DFT results

InGa5P3Sb3 in P3m1 (-3% biaxial strain in the (11-20) plane) was studied in PET-MAD-S 1.6 (machine-learned potential), where its strain energy per atom equals 18.03 meV atom⁻¹ and its average in-plane stress (σxx + σyy)/2 (tensile > 0) equals -3.872 GPa.

PbAg₂SrCl₆ in R3̄ (-0.75% uniaxial strain along [1-100]) was studied in PBEsol, where its strain energy per atom equals 0.084 meV atom⁻¹ and its uniaxial stress (tension positive) equals -0.128 GPa.

cubic potassium metatantalate (-0.75% biaxial strain in the (110) plane) was studied in PET-MAD-S 1.6 (machine-learned potential), where its strain energy per atom equals 1.675 meV atom⁻¹ and its average in-plane stress (σxx + σyy)/2 (tensile > 0) equals -2.844 GPa.

Within PET-OMAD-S (machine-learned potential), SrRbCO₃F in P6̄m2 (+2% biaxial strain in the (10-10) plane) is found to have a strain energy per atom of 3.523 meV atom⁻¹ and an average in-plane stress (σxx + σyy)/2 (tensile > 0) of 1.644 GPa.

GeSi₂ in I4₁/amd (+1% uniaxial strain along [100]) was studied in PBEsol, where its strain energy per atom equals 0.928 meV atom⁻¹ and its uniaxial stress (tension positive) equals 1.472 GPa.

Within r2SCAN, Al₃GaSb₂Bi₂ in Fmm2 (-3% uniaxial strain along [010]) is found to have a strain energy per atom of 7.078 meV atom⁻¹ and a uniaxial stress (tension positive) of -2.501 GPa.

Hg₃SSe₂ in P3m1 (-0.8% uniaxial strain along [11-20]) was studied in PBEsol, where its strain energy per atom equals 0.186 meV atom⁻¹ and its uniaxial stress (tension positive) equals -0.291 GPa.

Within r²SCAN+D3(BJ), PbCdBr2I2 in C2/m (+1.12% shear strain between [010] and [001]) is found to have a strain energy per atom of 0.168 meV atom⁻¹ and a shear stress σs of 0.133 GPa.